Computed values

Within r2SCAN+rVV10, Sr2AgBr5 (C2/c, monoclinic) is found to have a closest Ag–Br contact distance of 2.80 Å and a closest Sr–Br contact distance of 3.05 Å.